Task: estimate the optB88-vdW on rev-vdW-DF2 geometries result for an ordered monolayer of the carboxylic acid C11H5F17O2 (R-COOH → RCOO* + H*, R = 1H,1H,2H,2H-perfluorodecyl, H* on a surface anion) on bare α-Al2O3(0001) (remark: not checked against measurements; a small difference, which magnifies errors; at one density or more, a surface atom has sunk, which raises the work function, and another form may be as low).
Answer: reaction energy per additional molecule as coverage goes from 2.04 to 2.56 nm⁻² (negative if favourable) -3.0 eV

Task: estimate the optB88-vdW//r²SCAN+rVV10 result for an inhibitor layer of bis(dimethylamino)dimethylsilane (bound by SiMe2(NMe2)2 + H* → SiC4H12N* + C2H7N) on methylated amorphous SiO2 (a model of SiOCH), with 2.8 Si-CH3 and 1.4 OH per nm² (1.45 nm² cell) (remark: r2SCAN+rVV10 missed its lab check on layers' densities and losses; another form might fill its gaps; one patch of a glass that a learned potential made; the slab may have a lower form).
Answer: stepwise reaction energy per added molecule for a coverage increase from 0 to 0.7 molecules/nm² -1.25 eV and stepwise reaction energy per added molecule for a coverage increase from 0.7 to 1.4 molecules/nm² 0.12 eV

Q: What does rev-vdW-DF2//r²SCAN+rVV10 give for an inhibitor layer of methanesulfonic acid (bound by MeSO3H → CH3SO3* + ½ H2) on bare (100) face of TiN (slab cell with a surface area of 1.78 nm²) (remark: r2SCAN+rVV10 missed its lab check on layers' densities and losses)?
A: The stepwise reaction energy per added molecule for a coverage increase from 0 to 0.6 molecules/nm² is -2.67 eV, the stepwise reaction energy per added molecule for a coverage increase from 0.6 to 1.1 molecules/nm² is -2.71 eV, the stepwise reaction energy per added molecule for a coverage increase from 1.1 to 1.7 molecules/nm² is -2.73 eV, the stepwise reaction energy per added molecule for a coverage increase from 1.7 to 2.2 molecules/nm² is -2.64 eV, the stepwise reaction energy per added molecule for a coverage increase from 2.2 to 3.4 molecules/nm² is -2.57 eV and the stepwise reaction energy per added molecule for a coverage increase from 3.4 to 3.9 molecules/nm² is -2.53 eV.

Q: What does ωB97M-V//r²SCAN+rVV10 give for an inhibitor layer of CF3C2H4SH (bound by CF3C2H4SH + NH2* → C3H4SF3* + NH3) on NH2/NH-terminated amorphous Si3N4 (4.3 NH2/nm², 4.3 NH/nm²) (slab cell with a surface area of 1.16 nm²) (remark: r2SCAN+rVV10 missed its lab check on layers' densities and losses; one patch of a glass that a learned potential made; the slab has a lower form; this layer may not form)?
A: The stepwise reaction energy per added molecule for a coverage increase from 0 to 0.9 molecules/nm² is -0.43 eV, the stepwise reaction energy per added molecule for a coverage increase from 0.9 to 1.7 molecules/nm² is -0.38 eV, the stepwise reaction energy per added molecule for a coverage increase from 1.7 to 2.6 molecules/nm² is -0.40 eV, the stepwise reaction energy per added molecule for a coverage increase from 2.6 to 3.4 molecules/nm² is -0.01 eV and the stepwise reaction energy per added molecule for a coverage increase from 3.4 to 4.3 molecules/nm² is 0.45 eV.

Task: estimate the optB88-vdW on rev-vdW-DF2 geometries result for an ordered monolayer of the alkyne C8H6 (R-C≡CH → RCC* + ½ H2, R = phenyl) on clean Cu(111) (remark: not checked against measurements; a small difference, which magnifies errors).
Answer: reaction energy per additional molecule as coverage goes from 3.64 to 4.55 nm⁻² (negative if favourable) -1.3 eV and reaction energy per additional molecule as coverage goes from 4.55 to 5.21 nm⁻² (negative if favourable) -0.4 eV

Task: estimate the r²SCAN+rVV10 on rev-vdW-DF2 geometries result for an ordered monolayer of the alcohol C18H38O (R-OH → RO* + H*, R = octadecyl, H* on a surface anion) on bare (001)-oriented monoclinic HfO2 surface (remark: not checked against measurements; a small difference, which magnifies errors).
Answer: reaction energy per additional molecule as coverage goes from 2.53 to 3.79 nm⁻² (negative if favourable) -3.8 eV

Q: What does rev-vdW-DF2//r²SCAN+rVV10 give for an inhibitor layer of butanethiol (bound by BuSH → C4H9S* + ½ H2) on clean Mo(110) (slab cell with a surface area of 1.54 nm²) (remark: r2SCAN+rVV10 missed its lab check on layers' densities and losses)?
A: The stepwise reaction energy per added molecule for a coverage increase from 0 to 0.7 molecules/nm² is -2.81 eV, the stepwise reaction energy per added molecule for a coverage increase from 0.7 to 1.3 molecules/nm² is -2.77 eV, the stepwise reaction energy per added molecule for a coverage increase from 1.3 to 2 molecules/nm² is -2.76 eV, the stepwise reaction energy per added molecule for a coverage increase from 2 to 2.6 molecules/nm² is -2.82 eV, the stepwise reaction energy per added molecule for a coverage increase from 2.6 to 3.3 molecules/nm² is -2.48 eV and the stepwise reaction energy per added molecule for a coverage increase from 3.3 to 3.9 molecules/nm² is -2.52 eV.

Task: estimate the rev-vdW-DF2//r²SCAN+rVV10 result for an inhibitor layer of phenylphosphonic acid (bound by PhPO3H2 → PC6H6O3* + ½ H2) on clean Ru(0001) (slab cell with a surface area of 1.57 nm²) (remark: r2SCAN+rVV10 missed its lab check on layers' densities and losses).
Answer: stepwise reaction energy per added molecule for a coverage increase from 0 to 0.6 molecules/nm² -3.95 eV, stepwise reaction energy per added molecule for a coverage increase from 0.6 to 1.3 molecules/nm² -3.84 eV, stepwise reaction energy per added molecule for a coverage increase from 1.3 to 1.9 molecules/nm² -3.79 eV and stepwise reaction energy per added molecule for a coverage increase from 1.9 to 2.5 molecules/nm² -0.92 eV

Q: What does rev-vdW-DF2 give for an ordered monolayer of the carboxylic acid C11H5F17O2 (R-COOH → RCOO* + ½ H2, R = 1H,1H,2H,2H-perfluorodecyl) on clean W(110) (remark: not checked against measurements; a small difference, which magnifies errors; at one density or more, a carboxylate has bent over, and binds through its carbon too)?
A: The reaction energy per additional molecule as coverage goes from 2.83 to 3.54 nm⁻² (negative if favourable) is -3.1 eV.

Q: What does BEEF-vdW on rev-vdW-DF2 geometries give for an ordered monolayer of the carboxylic acid C9H18O2 (R-COOH → RCOO* + H*, R = octyl, H* on a surface anion) on bare (-111)-oriented monoclinic ZrO2 surface (remark: not checked against measurements; a small difference, which magnifies errors)?
A: The reaction energy per additional molecule as coverage goes from 2.25 to 4.51 nm⁻² (negative if favourable) is -1.6 eV.

Task: estimate the HSE06-D3(BJ)//r²SCAN+rVV10 result for an inhibitor layer of acetic acid (bound by AcOH + OH* → C2H3O2* + H2O) on a-TiO2 (4.1 OH/nm²) (slab cell with a surface area of 1.46 nm²) (remark: r2SCAN+rVV10 missed its lab check on layers' densities and losses; one patch of a glass that a learned potential made).
Answer: stepwise reaction energy per added molecule for a coverage increase from 0 to 0.7 molecules/nm² -0.73 eV, stepwise reaction energy per added molecule for a coverage increase from 0.7 to 1.4 molecules/nm² -0.33 eV, stepwise reaction energy per added molecule for a coverage increase from 1.4 to 2 molecules/nm² -0.12 eV, stepwise reaction energy per added molecule for a coverage increase from 2 to 2.7 molecules/nm² -0.16 eV, stepwise reaction energy per added molecule for a coverage increase from 2.7 to 3.4 molecules/nm² -0.06 eV and stepwise reaction energy per added molecule for a coverage increase from 3.4 to 4.1 molecules/nm² 0.10 eV

Task: estimate the optB88-vdW//r²SCAN+rVV10 result for an inhibitor layer of 3-hexyne (bound by hexyne + H* → C6H11*) on a-Ta2O5 (4.7 OH/nm²) (slab cell with a surface area of 1.27 nm²) (remark: r2SCAN+rVV10 missed its lab check on layers' densities and losses; one patch of a glass that a learned potential made; the slab has a lower form; this layer may not form).
Answer: stepwise reaction energy per added molecule for a coverage increase from 0 to 0.8 molecules/nm² -2.09 eV, stepwise reaction energy per added molecule for a coverage increase from 0.8 to 1.6 molecules/nm² -1.97 eV, stepwise reaction energy per added molecule for a coverage increase from 1.6 to 2.4 molecules/nm² -1.90 eV, stepwise reaction energy per added molecule for a coverage increase from 2.4 to 3.1 molecules/nm² -1.92 eV and stepwise reaction energy per added molecule for a coverage increase from 3.1 to 3.9 molecules/nm² -1.34 eV

Task: estimate the BEEF-vdW on rev-vdW-DF2 geometries result for an ordered monolayer of the carboxylic acid C9H18O2 (R-COOH → RCOO* + ½ H2, R = octyl) on clean Ta(110) (remark: not checked against measurements; a small difference, which magnifies errors; at one density or more, a carboxylate has bent over, and binds through its carbon too).
Answer: reaction energy per additional molecule as coverage goes from 3.72 to 4.35 nm⁻² (negative if favourable) -2.4 eV and reaction energy per additional molecule as coverage goes from 4.35 to 5.21 nm⁻² (negative if favourable) 0.1 eV

Task: estimate the ωB97M-V//r²SCAN+rVV10 result for an inhibitor layer of acetic acid (bound by AcOH + OH* → C2H3O2* + H2O) on amorphous WO3 slab with a surface OH density of 4.1 per nm², modeling the native oxide on tungsten (slab cell with a surface area of 1.46 nm²) (remark: r2SCAN+rVV10 missed its lab check on layers' densities and losses; one patch of a glass that a learned potential made).
Answer: stepwise reaction energy per added molecule for a coverage increase from 0 to 0.7 molecules/nm² -0.18 eV, stepwise reaction energy per added molecule for a coverage increase from 0.7 to 1.4 molecules/nm² 0.07 eV, stepwise reaction energy per added molecule for a coverage increase from 1.4 to 2 molecules/nm² 0.04 eV and stepwise reaction energy per added molecule for a coverage increase from 2 to 2.7 molecules/nm² 0.12 eV

Task: estimate the r²SCAN+rVV10 result for an inhibitor layer of pyridine (bound by pyridine → C5H4N* + H*) on bare C54 TiSi2(001) surface (slab cell with a surface area of 1.57 nm²) (remark: this method missed its lab check on layers' densities and losses; the slab has a lower form).
Answer: stepwise reaction energy per added molecule for a coverage increase from 0 to 0.6 molecules/nm² -1.58 eV, stepwise reaction energy per added molecule for a coverage increase from 0.6 to 1.3 molecules/nm² -1.97 eV, stepwise reaction energy per added molecule for a coverage increase from 1.3 to 1.9 molecules/nm² -1.54 eV, stepwise reaction energy per added molecule for a coverage increase from 1.9 to 2.6 molecules/nm² -1.27 eV, stepwise reaction energy per added molecule for a coverage increase from 2.6 to 3.2 molecules/nm² -1.43 eV and stepwise reaction energy per added molecule for a coverage increase from 3.2 to 3.8 molecules/nm² -0.75 eV